Simulation summary

formula; symmetry; functional; result
SnNi5As2; Immm; Ziman's formula (on r²SCAN's electron-phonon coupling, with PBEsol's spin-orbit correction); r2SCAN phonon-limited temperature coefficient of resistivity α at 300 K with any correction for spin-orbit coupling 0.357 % per K
HfO2; Pca21; PBE0; total magnetic moment per atom 0.00 μ_B/atom